DFT results

We ran HSE on the (100) surface of BaIr4In6 (space group I-42m) (10.5 Å film) (remark: doubtful: it includes the strain energy of another functional's geometry) and found that its surface energy is 1.36 J/m2.
We ran HSE on the (100) surface of ZrTa2C (space group Cmmm) (4.8 Å film) (remark: doubtful: it includes the strain energy of another functional's geometry) and found that its surface energy is 2.33 J/m2.
When a Nb2Hf2CN2(010) slab (space group Imm2, orthorhombic) (d_slab = 6.7 Å) is calculated with GGA-PBEsol, the surface energy is 1.92 J/m2.
We ran r2SCAN+rVV10 on a MnCs2F2Cl4(100) slab (space group I4/mmm, tetragonal) (d_slab = 6.9 Å) (remark: doubtful: it includes the strain energy of another functional's geometry) and found that its surface energy is 0.16 J/m2.
When a B4NP2As(010) slab (space group Cm, monoclinic) (d_slab = 6.1 Å) is calculated with TM (remark: doubtful: it includes the strain energy of another functional's geometry), the surface energy is 0.64 J/m2.
We ran r2SCAN+SOC on the (001) surface of YPdGa (space group Pnma) (11.3 Å film) (remark: doubtful: it includes the strain energy of another functional's geometry) and found that its surface energy is 1.58 J/m2.
We ran DFT-LDA on the (10-10) surface of Mo2Zn (space group P-3m1) (19.1 Å film) (remark: doubtful: it includes the strain energy of another functional's geometry) and found that its surface energy is 3.24 J/m2.
When a CuY6Se3S2(010) slab (space group C2/m, monoclinic) (d_slab = 17.8 Å) is calculated with GGA-PBEsol, the surface energy is 1.11 J/m2.
When the (110) surface of RhSn4 (space group Ccce) (11.1 Å film) is calculated with PET-OMAD-S (machine-learned potential), the surface energy is 0.79 J/m2.
We ran r²SCAN on an ordered Cd0.2Zn0.8Se0.8Te0.2(010) slab (space group Imm2, orthorhombic) (d_slab = 4.1 Å) and found that its surface energy is 0.31 J/m2.
We ran MACE-MPA-0+D3(BJ) (machine-learned potential) on the (11-20) surface of InAl3As2Sb2 (space group R3m) (8.5 Å film) and found that its surface energy is 0.69 J/m2.
When a Ga3Co4Hf2(010) slab (space group C2/m, monoclinic) (d_slab = 4.3 Å) is calculated with HSE (remark: doubtful: it includes the strain energy of another functional's geometry), the surface energy is 1.63 J/m2.
When a ZnMg2O3(100) slab (space group Cmc21, orthorhombic) (d_slab = 4.9 Å) is calculated with HSE, the surface energy is 1.47 J/m2.
When a Ni5Si(010) slab (space group Pmmn, orthorhombic) (d_slab = 10.9 Å) is calculated with HSE (remark: doubtful: it includes the strain energy of another functional's geometry), the surface energy is 1.68 J/m2.
When the (110) surface of TiNbMnRu (space group P4mm) (19.3 Å film) is calculated with GGA-PBEsol, the surface energy is 2.85 J/m2.
We ran PET-OMat-S (machine-learned potential) on a Pt5Cr(110) slab (space group P4/mmm, tetragonal) (d_slab = 5.7 Å) and found that its surface energy is 2.06 J/m2.
When a TbB6(111) slab (space group Pm-3m, cubic) (d_slab = 7.1 Å) is calculated with GGA-PBEsol, the surface energy is 1.75 J/m2.
When a Ni4Ti(110) slab (space group I4/m, tetragonal) (d_slab = 7.9 Å) is calculated with MACE-MPA-0 (machine-learned potential), the surface energy is 2.40 J/m2.
We ran GGA-PBEsol on the (110) surface of TiFeCuAl (space group F-43m) (8.3 Å film) (remark: doubtful) and found that its surface energy is 2.10 J/m2.
We ran PET-OMat-S (machine-learned potential) on an Y2PTe(11-20) slab (space group P63/mmc, hexagonal) (d_slab = 8.1 Å) and found that its surface energy is 1.08 J/m2.
When an Au3TiMg2(101) slab (space group P4/mmm, tetragonal) (d_slab = 9.1 Å) is calculated with GGA-PBEsol, the surface energy is 1.40 J/m2.
We ran BEEF-vdW on an In7Mg2(0001) slab (space group P-31m, trigonal) (d_slab = 7.3 Å) (remark: doubtful: it includes the strain energy of another functional's geometry) and found that its surface energy is 0.34 J/m2.
When the (11-20) surface of CsO3Br (space group R3m) (12.9 Å film) is calculated with MACE-MPA-0 (machine-learned potential), the surface energy is 0.17 J/m2.
We ran HSE on the (110) surface of Co2ZnAl3 (space group P4/mmm) (6.1 Å film) (remark: doubtful: it includes the strain energy of another functional's geometry) and found that its surface energy is 1.30 J/m2.
We ran GGA-PBEsol on a SnHgCa(10-10) slab (space group P63mc, hexagonal) (d_slab = 4.2 Å) and found that its surface energy is 0.89 J/m2.
When the (100) surface of Ba2MgF6 (space group I4/mmm) (4.0 Å film) is calculated with HSE12s+SOC (remark: doubtful: it includes the strain energy of another functional's geometry), the surface energy is 0.36 J/m2.
When a NiSbO2(110) slab (space group C2221, orthorhombic) (d_slab = 8.8 Å) is calculated with PET-OMat-S (machine-learned potential), the surface energy is 0.22 J/m2.
When a VCs2F4(001) slab (space group I4/mmm, tetragonal) (d_slab = 7.3 Å) is calculated with r2SCAN+D3(BJ)-ATM (remark: not the ground state), the surface energy is 0.18 J/m2.
When a Mo2WSi6(001) slab (space group Fmmm, orthorhombic) (d_slab = 6.8 Å) is calculated with SevenNet-0 (machine-learned potential), the surface energy is 1.24 J/m2.
We ran r²SCAN on a NbZr2Hf2N5(010) slab (space group Imm2, orthorhombic) (d_slab = 6.8 Å) and found that its surface energy is 1.57 J/m2.
We ran GGA-PBEsol on an AlGa5Mg6(001) slab (space group Immm, orthorhombic) (d_slab = 12.8 Å) and found that its surface energy is 0.75 J/m2.
When an In2Ag2Ba(100) slab (space group P4/nmm, tetragonal) (d_slab = 7.2 Å) is calculated with PET-OMAD-S (machine-learned potential) (remark: doubtful: the cells may differ in a second way, such as a distortion that only some of them made, so their differences needn't come from the stated change), the surface energy is 0.64 J/m2.